DFT results

Compound & Symmetry & Case & Functional & Remark & Result \\
\hline
wurtzite GaN with Sc on 33.3% of the cation sites & - & (0001) film at +3% biaxial strain, one quasi-random Ga32Sc16N48 cell & r2SCAN+rVV10 & not checked against measurements & a lattice parameter 3.398 angstrom; lattice parameter c 5.010 angstrom \\
Pca2_1 HfO$_2$ with 12.5 cat.% Y filling consecutive cation layers one by one along the a axis and compensating V_O on 3.12% of O sites & - & unstrained Hf$_{28}$Y$_4$O$_{62}$ supercell & DFT (r2SCAN) & - & a lattice parameter 5.253 angstrom; b lattice parameter 5.085 angstrom; lattice parameter c 5.103 angstrom \\
Pca21-phase Hf$_{0.5}$Zr$_{0.5}$O$_2$ doped with 3.12% Ga and 3.12% Sc (cation-site basis) and containing 1.56% compensating O vacancies (O-site basis) & - & fully relaxed Hf$_{15}$Zr$_{15}$GaScO$_{63}$ supercell, one special quasi-random structure & DFT (r2SCAN) & not checked against measurements & a lattice parameter 5.256 angstrom; b lattice parameter 5.044 angstrom; lattice parameter c 5.080 angstrom \\
Y-doped wurtzite AlN with Y on 33.3% of cation sites & - & (0001) film, -3% biaxial strain, one Al$_{32}$Y$_{16}$N$_{48}$ SQS & DFT (r2SCAN) & not checked against measurements & a lattice parameter 3.250 angstrom; lattice parameter c 5.344 angstrom \\
silicon-doped ZrO$_2$ in the polar Pca2_1 phase, Si on 6.25% of cation sites & - & (001) film, -1% biaxial strain, one Zr$_{30}$Si$_2$O$_{64}$ SQS & DFT (PBEsol) & not checked against measurements & a lattice parameter 5.237 angstrom; b lattice parameter 4.988 angstrom; lattice parameter c 5.081 angstrom \\
rutile TiO2 with 2 Ga for Ti and 1 O vacancy in 8 formula units & - & lowest arrangement found, (001) film at -2% biaxial strain, space group Cm, the ideal rutile cell's axes a ≤ b & DFT (LDA) & not checked against measurements & unit cell parameter a 4.459 angstrom; b-axis lattice constant 4.459 angstrom; c 2.991 angstrom; volume per formula unit 29.72 Å^3; maximum deviation from 90° of the angles between lattice vectors 1.8 degrees \\
Mg-Ta co-doped wurtzite AlN with 16.7% Mg and 8.33% Ta on the cation sites & - & (0001) film, +1% biaxial strain, one Al$_{36}$Mg$_8$Ta$_4$N$_{48}$ SQS & DFT (PBEsol) & not checked against measurements & a lattice parameter 3.221 angstrom; lattice parameter c 4.985 angstrom \\
L12 ScIr3 & Pm-3m & - & DFT (r2SCAN) & - & unit-cell parameter a 3.919 angstrom \\